Simulation summary

## ScHfCoZn (space group P4mm), (110) surface, 6.7 Å film
r2SCAN+rVV10 results
workfunction: 4.04 eV